formula	symmetry	theory	mean Bader charge (Pd) [e]	mean Bader charge (Ag) [e]	mean Bader charge (Au) [e]
Pd5Ag2Au2	P-1, No. 2	r2SCAN	-0.01	0.20	-0.16